DFT results

compound  symmetry  system  functional  remark  result
ditantalum carbide  P3̄m1  Fe hopping between interstitial positions  optB86b-vdW on r2SCAN geometries  not checked against measurements  Em in the (001) plane 2.51 eV; upper bound on the migration barrier for three-dimensional diffusion 3.60 eV; highest saddle-point energy along the Fe diffusion path relative to bulk Fe 6.58 eV
moly disilicide  I4/mmm  V_Mo-V_Si divacancy  r²SCAN  this method missed its lab check on diffusion in compounds; a lower path may exist; uses lower magnetic states in which it wasn't relaxed  Em in the basal plane 4.13 eV; basal-plane migration barrier relative to the lowest metastable state on the path 3.60 eV; activation energy for migration along [001] 4.92 eV